First-principles data

Crystal & Symmetry & System & Functional & Result \\
\hline
Cd2SSe & P3m1 & ε_[11-20] = +1%, uniaxial & PBEsol & hole mass (harmonic mean over directions) 0.229 m_e; energy relative to the unstrained cell 0.337 meV/atom; uniaxial stress, positive in tension 0.459 GPa \\
AlGaIn2P4 & P-4m2 & - & r2SCAN & volume 23 Å³ per atom \\